DFT results

| formula | space group | functional | wavenumber of the lowest-lying optical phonon at the Brillouin zone centre (negative if imaginary) [1/cm] |
|---|---|---|---|
| Ta-Pt-Ag compound TaPt<sub>2</sub>Ag | P4/mmm, No. 123 | DFT-PBEsol | 92.61 |